formula; space group; case; theory; remark; mean nearest-neighbor separation [Å]; distance between the top and bottom atomic planes of the slab [Å]; shortest interatomic contact [Å]
Fe6Mn(001) slab; C2/m, monoclinic; 7.2 Å thin film; DFT (PBEsol); doubtful; 2.324; 5.928; 2.296
ordered MgS0.5Se0.5(11-20) slab; R3m, rhombohedral; 6.2 Å thin film; DFT (PBE); -; 2.436; 4.505; 2.373